Simulation summary

| compound | space group | system | theory | remark | ⁴⁵Sc quadrupolar coupling constant C_Q [MHz] |
|---|---|---|---|---|---|
| monoclinic hafnia | - | niobium–scandium complex (Nb_Hf–Sc_Hf), charge +1, spin 1/2, about C1 symmetry, nucleus: Sc with 7 O at 2.12 to 2.28 Å, part of the defect, 2.19 Å from the atom with the most spin | DD-PBE0 on HSE06 geometries | not checked against measurements | 13.8 |
| monoclinic zirconium dioxide | - | nitrogen–scandium complex (N_O–Sc_Zr), charge +1, spin 1/2, on the O site with 3 Zr at a mean 2.09 Å, about C1 symmetry, nucleus: Sc with 6 O at 2.06 to 2.27 Å and 1 N at 2.13 Å, part of the defect, 2.13 Å from the atom with the most spin | r²SCAN on HSE06 geometries | not checked against measurements | 22.4 |
| 4H-silicon carbide | P6₃mc, #186 | phosphorus–scandium complex (P_Si–Sc_Si), 4H polytype, charge +1, spin 1/2, on the quasi-cubic site of Si and the quasi-cubic site of Si, about C1 symmetry, nucleus: Sc with 5 C at 2.09 to 2.93 Å, part of the defect, 2.15 Å from the atom with the most spin | DD-PBE0 on HSE06 geometries | not checked against measurements | -11.2 |